Computed values

Calculations on (dimethylamino)trimethylsilane adsorbed on a-Al$_2$O$_3$ with 7.2 F/nm² (slab cell with a surface area of 1.11 nm²) with HSE06-D3(BJ)//r2SCAN+rVV10 (remark: not checked against measurements; one patch of a glass that a learned potential made; the slab has a lower form) yield a molecular adsorption energy (negative if bound) of -1.92 eV. With r²SCAN, we obtain for Sn-for-Al substitution at the Σ5 (310)[001] STGB of θ-CuAl$_2$ (on an Al site at a distance of 2.2 Å from the grain boundary plane, 1 solute atom per 0.91 nm² of boundary) (remark: not checked against measurements) a segregation energy from a substitutional site in bulk CuAl2 (negative if bound) of -0.02 eV. With r2SCAN+rVV10 with HSE06 band edges, we obtain for Ru on W's site in 2H-WSe2 (space group P63/mmc) (remark: a charge may not be stable) a highest stable charge of 2 e. With r2SCAN+rVV10, we obtain for brookite TiO$_2$ alloyed with Sn on the Ti sublattice (3 Sn per 8 formula units) (one SQS supercell, lattice and ions fully relaxed) (remark: this method missed its lab check; these methods wrongly put other TiO2 phases below rutile; the brookite cell's phonons weren't tested) an energy relative to the rutile phase of 54.3 meV per formula unit. With HISS, we obtain for F on O's site in amorphous In-Ga-Zn oxide (In:Ga:Zn = 2:3:1) (at an O site originally bonded to In at 2.05 Å, In at 2.08 Å, In at 2.11 Å, Fermi level at the conduction band minimum, against ½F2 and ½O2) (remark: a learned potential made the glass; not checked against measurements; one site in one model; the ion has left its site, so it's more like an interstitial near a neutral vacancy) a formation energy (charge -1) of 0.19 eV. With HSE06, we obtain for an O vacancy in amorphous Ga-Zn oxide (Ga:Zn = 1:1) (162-atom sample no. 6) (remark: a learned potential made the glass; not checked against measurements) a long-range migration barrier from the deepest site (charge +2) of 1.63 eV. Calculations on the reaction Ru(EtCp)(dmpd) → Ru(dmpd)* + EtCp* (Ru(EtCp)(dmpd) = (2,4-dimethylpentadienyl)(ethylcyclopentadienyl)ruthenium) at a full inhibitor layer of acetic acid (bound by AcOH → C2H3O2* + ½ H2; 5.6 per nm²) on bare TiN(100) (1.78 nm² cell, gas at 10 Pa) with transition-state theory on rev-vdW-DF2//r2SCAN+rVV10 (remark: not checked against measurements; a surface atom is drawn up, over an unknown barrier; from a constrained structure, not a true saddle; its electronic state is in doubt; with estimated vibrations) yield a log10 of the rate constant of the reaction from the adsorbed state in s⁻¹ (250 °C) of -51.9. With scalar-relativistic Hartree-Fock, we obtain for an isolated pair of neutral B and Ni atoms (lowest electronic state found, relative to the separate atoms) (remark: not checked against measurements) an interaction energy (0.1 Å apart) of 9941.3 eV, an interaction energy (0.125 Å apart) of 6926.1 eV, an interaction energy (0.15 Å apart) of 5041.4 eV, an interaction energy (0.2 Å apart) of 2877.4 eV, an interaction energy (0.25 Å apart) of 1763.3 eV and an interaction energy (0.3 Å apart) of 1148.9 eV. With r²SCAN, we obtain for a Ga atom (neighbours O at 1.82, 1.84, 1.85 and 1.90 Å; nearest metal Zn at 3.17 Å; 4.66 Å from the defect) at an O vacancy (charge +1; the missing O was bonded to 2 Ga and 1 Zn; nearest metals Zn at 1.8 Å, Ga at 1.8 Å, Ga at 2.9 Å, Ga at 3.2 Å and Ga at 3.2 Å) in a-In–Ga–Zn–O with cation ratio In:Ga:Zn = 1:2:1 (remark: not checked against measurements; a learned potential made the glass; this method's Ga and In couplings were 30 to 70% too small in two measured radicals; the isotropic part lacks core polarization; this form is never the stable one in HSE06) an isotropic ⁶⁹Ga hyperfine coupling of 34.7 MHz, a principal ⁶⁹Ga hyperfine value (smallest in size) of 32.4 MHz, a principal ⁶⁹Ga hyperfine value (middle in size) of 32.7 MHz and a principal ⁶⁹Ga hyperfine value (largest in size) of 38.9 MHz. Calculations on antipolar orthorhombic (Pbca) HfO2 with C on 12.5% of the cation sites (stress-free, one quasi-random Hf28C4O64 cell) with LDA (remark: not checked against measurements) yield a shortest edge of the pseudocubic cell of 4.982 Å, a middle edge of the pseudocubic cell of 5.013 Å and a longest edge of the pseudocubic cell of 5.175 Å. With PBEsol on r2SCAN+rVV10 geometries, we obtain for clean Ru(10$\bar{1}$0) a work function of 4.9 eV. With HSE06 ΔSCF on r2SCAN geometries, we obtain for the fluorine–chlorine complex ($\mathrm{F_{i}}$–$\mathrm{Cl_{C}}$) in 4H-carborundum (4H polytype, charge 0, on the C site with 4 Si at 1.88 to 1.90 Å, atom: F with 3 Si at 1.75 to 2.11 Å and 1 Cl at 2.19 Å, part of the defect) (remark: such values missed their lab check, which had only other elements) a core-level F 1s binding-energy shift (relative to F on C's site at charge +1) of -2.21 eV. With rev-vdW-DF2, we obtain for an ordered monolayer of the phosphonic acid C12H27O3P (R-PO(OH)2 → RPO3H* + ½ H2, R = dodecyl) on clean Rh(111) (packing density 3.22 molecules/nm², 1 per supercell) (remark: this kind of calculation missed its lab check; such tilts were far too large) a tilt of the tails from the surface normal of 53 degrees. With PBEsol + dilute-defect thermodynamics, we obtain for calcium disilicide (space group R$\bar{3}$m) (off-stoichiometric, +0.2 at.% Si) (remark: the same calculation in r2SCAN missed its lab check on diffusion in compounds; a lower path may exist) an effective activation energy at 300 °C of diffusion by the Ca antisite-vacancy pair, formation plus migration (in the basal plane) of 7.12 eV and an effective activation energy at 300 °C of diffusion by the Si antisite-vacancy pair, formation plus migration (in the basal plane) of 0.86 eV. Calculations on the silicon–oxygen complex ($\mathrm{Si_{Al}}$–$\mathrm{O_{As}}$) in zinc-blende aluminium arsenide (charge +1, C3v symmetry, local vibrational mode: the 5th highest of 5, 2-fold degenerate, in a phonon gap) with r²SCAN yield a share of the mode's kinetic energy (on an Al 1.92 Å from the defect's O, the highest in share of 3 such) of 0.15, a share of the mode's kinetic energy (on an Al 1.92 Å from the defect's O, the 2nd highest in share of 3 such) of 0.14, a share of the mode's kinetic energy (on an Al 1.92 Å from the defect's O, the 3rd highest in share of 3 such) of 0.14, a share of the mode's kinetic energy (on the defect's O) of 0.12, a share of the mode's kinetic energy (on a nearby As, the highest in share of 5 such) of 0.05 and a share of the mode's kinetic energy (on a nearby As, the 2nd highest in share of 5 such) of 0.05. With CCSD(T)//ωB97X-D3(BJ), we obtain for the gas-phase dissociative electron attachment e⁻ + Cu(NEtMe) → Cu⁻ + NEtMe (remark: not checked against measurements) a thermochemical threshold energy at 0 K of 0.93 eV. Calculations on an O atom (bonded to 2 In and 2 Zn; to 2 In and 1 Zn without the defect; 3.79 Å from the defect) at an O vacancy holding one H (charge -1; as H on metal; the missing O was bonded to 4 Zn; nearest metals Zn at 1.3 Å, Zn at 1.7 Å, Zn at 1.7 Å, Zn at 2.8 Å and In at 3.3 Å) in amorphous In-Zn mixed oxide with a molar In-to-Zn ratio of 1:3 with HSE06 on r2SCAN geometries (remark: such values missed their lab check; a learned potential made the glass; it may ionize in a larger cell; metals trap two of the electrons, and in HSE06 such forms are almost never as stable as charge +1; includes a lasting rearrangement of the glass) yield a quadrupole coupling C_Q of ¹⁷O of 3.76 MHz. Calculations on the second reaction intermediate for Si–N bond cleavage by HF in the silicon nitride cluster model Si(NHSiH$_3$)F$_2$-NHSiH$_3$ in aqueous solution (3 further explicit waters, etchant at 1 mol/L, associative path; at this point: adduct) with B3LYP-D4/C-PCM yield a Si-N distance (bond to the leaving group) of 1.959 Å. With BEEF-vdW on rescaled rev-vdW-DF2 geometries, we obtain for Ru in place of one Ir atom 2.2 Å below the stepped Ir(211) surface (remark: the same calculation in rev-vdW-DF2 missed its lab check on pure metals) a substitution energy (Ru taken from solid Ru, Ir returned to solid Ir) of -0.20 eV and a segregation energy (from the like site 4.6 Å deep, negative if this site is favored) of -0.04 eV. Calculations on the CBrI$_2$⁺ + H + 2e⁻ channel in electron ionization of gaseous CHBrI$_2$ with PBE0-D3(BJ)//ωB97X-D3(BJ) yield a thermochemical threshold energy at 0 K of 11.31 eV. With HSE06, we obtain for the nitrogen–hydrogen complex ($\mathrm{N_{i}}$–$\mathrm{H_{i}}$) in w-aluminium nitride (charge -1, spin 1/2, about Cs symmetry, nucleus: Al with 4 N at 1.78 to 1.89 Å, 3.33 Å from the atom with the most spin) (remark: this charge is never the stable one; the isotropic part lacks core polarization) an isotropic ²⁷Al hyperfine coupling a of -4.29 MHz and an axial ²⁷Al hyperfine coupling b (A∥ = a + 2b) of 1.94 MHz. With r²SCAN, we obtain for the C54-TiSi$_2$(001)/C54-TiSi$_2$(001) interface containing C at an areal density of 11.9 × 10¹⁴ atoms/cm² (layers listed bottom to top, close-packed rows aligned, a < b < c setting) (remark: this method missed its lab check; an idealized interface; the parted faces rebuild; a lower structure may exist) a work of separation (at the weakest cut) of 2.56 J/m². Calculations on a free-standing (110) film of 2 cation layers cut from tetragonal (P42/nmc) ZrO2 (indexed on a 3.6 × 3.6 × 5.2 Å cell, with 2 H2O taken up on each face per 26 Å² cell) with r2SCAN+rVV10 (remark: not checked against measurements) yield a mean bond length of OH bound to 2 cations (at the surface) of 2.23 Å and a mean Bader charge of OH bound to 2 cations (at the surface) of -0.69 e. With HSE06 ΔSCF on r2SCAN+rVV10 geometries, we obtain for a surface O atom (bonded to Si, and to Ta of the adsorbate; 0.3 Å below the adsorbate-free surface's top heavy atom) beside the adsorbed product of the step O-TaCl4* + BEt3 → O-TaEtCl3* + BEt2Cl (earlier: TaCl5 binds at O-H and loses Cl as HCl) on OH-terminated α-cristobalite SiO$_2$(101) bearing 4.9 single Si–OH groups per square nanometer (0.61 nm⁻² coverage) (remark: its lab check passed, but had no case like this; the product may have lower forms) a core-level O 1s binding energy (from the vacuum level of the adsorbate-free surface, calibrated to one measured line) of 537.68 eV and a core-level O 1s binding-energy shift (relative to the substrate's own line) of -0.28 eV. Calculations on an O atom (bonded to 2 In and 1 Ga; 3.32 Å from the defect) at an O vacancy (charge +2; the missing O was bonded to 4 In; nearest metals In at 2.1 Å, In at 2.2 Å, In at 2.5 Å, In at 2.7 Å and Ga at 3.7 Å) in amorphous In-Ga mixed oxide with a molar In-to-Ga ratio of 1:1 with LAK on r2SCAN geometries (remark: such values missed their lab check; a learned potential made the glass) yield a quadrupole coupling C_Q of ¹⁷O of 4.27 MHz. With ωB97M-V/SMD//B3LYP-D4, we obtain for the aqueous cleavage of the Si-N bond of Si(NHSiH3)F2-NHSiH3 (a cluster model of silicon nitride) by HF (3 further explicit waters, etchant at 1 mol/L, an alternative to the lowest path found, associative path) (remark: this method missed its lab check; ωB97M-V's Si-N barriers are far below those from measured etch rates) a Gibbs energy barrier at 25 °C (largest rise from the reactants or any minimum reached first) of 40.1 kJ/mol. With r2SCAN+rVV10//rev-vdW-DF2, we obtain for Mo(cyclo[C(CHCH3)CHCHCHCHCH])(PhEt) adsorbed on Mo(110) precovered with 9.1 O per nm² (1.75 nm² cell, PhEt: ethylbenzene) (remark: the same calculation in rev-vdW-DF2 missed its lab check on clean surfaces; it binds differently on the clean surface) a change in adsorption energy from the clean surface (positive if weaker) of 2.23 eV. Calculations on [WO(OH)5]²⁻(aq) (octahedral, doublet) with ωB97M-V/SMD//B3LYP-D4 with no outer waters yield an intrinsic atomic orbital charge on W of 1.89 e, a mean intrinsic atomic orbital charge per hydroxide ligand of -0.61 e, an intrinsic atomic orbital charge on the oxo ligand of -0.84 e, an intrinsic atomic orbital charge on the most positive H of 0.376 e and a spin population on W of 0.94. With harmonic transition-state theory on optB88-vdW//rev-vdW-DF2, we obtain for Co(CO)$_3$(NO)* dissociation to Co(CO)$_3$* and NO* on the Si-terminated CoSi$_2$(111) surface at a precoverage of 2.7 O nm⁻² (lateral cell area: 1.12 nm²) (remark: the same calculation in rev-vdW-DF2 missed its lab check on clean surfaces' barriers; the surface itself rearranges; DFT didn't follow the whole path) a log10 of the forward rate constant in s⁻¹ (200 °C) of 4.8, a log10 of the forward rate constant in s⁻¹ (300 °C) of 6.1, a log10 of the forward rate constant in s⁻¹ (400 °C) of 7.0, a log10 of the backward rate constant in s⁻¹ (300 °C, per site at unit coverages) of -9.4 and a log10 of the reaction probability per collision from the gas (300 °C, if the layer doesn't block it) of -5.4. With r²SCAN, we obtain for an O atom (bonded to 2 In, 1 Ga and 1 Zn; 2.36 Å from the defect) at an O vacancy (charge 0; the missing O was bonded to 2 In and 1 Ga; nearest metals In at 1.9 Å, In at 2.0 Å, Ga at 2.9 Å, Zn at 3.9 Å and Zn at 4.0 Å) in amorphous InGaZnO4 of low density (5.53 g/cm³) (remark: such values missed their lab check; a learned potential made the glass; the sign means little, as η is near 1) a quadrupole coupling C_Q of ¹⁷O of -2.70 MHz and a field-gradient asymmetry η of 0.97. Calculations on the gas-phase reaction Al(dmap)I2 → AlI2 + dmap (dmap: 1-dimethylamino-2-propoxide) with r2SCAN+rVV10//PBE0-D3(BJ) (remark: not checked against measurements) yield a reaction enthalpy at 298 K of 532.6 kJ/mol. With r2SCAN molecular dynamics, we obtain for the recoil ejection of GeCl from the surface of Si0.5Ge0.5(100)-(2×1), with one Cl on each dimer atom (kick along the outward normal to the group GeCl as a whole, which has 2 Ge-Ge and 1 Ge-Si bonds to the surface and whose Ge lies 2.05 Å below the highest atom, 1.22 nm² cell at 0 K, one trajectory after a recoil of 7.011 eV) a force pulling the GeCl back (at 15.48 fs) of 2.91 eV/Å, a force pulling the GeCl back (at 31.81 fs) of 3.81 eV/Å, a force pulling the GeCl back (at 50.45 fs) of 1.97 eV/Å, a force pulling the GeCl back (at 76.58 fs) of 1.02 eV/Å, a force pulling the GeCl back (at 100.43 fs) of 0.99 eV/Å and a force pulling the GeCl back (at 132.23 fs) of 0.93 eV/Å.